Calculated properties

We ran DFT (PBE) on HfNbCN (space group R3m) and found that its N(E) within ~0.2 eV of E_F is 0.323 states/eV per atom and its Fermi-surface average of v_F is 6.772 10⁵ m/s.

We ran SevenNet-0 (machine-learned potential) on HfZrTi6N8 (space group Amm2) and found that its E_f is -1.77 eV per atom.

When a film, in (10-10) orientation, of gallium(III) nitride (GaN) (around 11 Å in thickness) is calculated with r2SCAN+D3(BJ), the electron affinity is 4.08 eV.

We ran DFT (r2SCAN) on Cs3RbAu4 (space group Im-3m) and found that its E_f is -0.35 eV per atom.